## orthorhombic TaPt2Si3 (#26), lattice parameters set to VPt2Si3 values
optB88-vdW results
calculated bandgap: 0.00 eV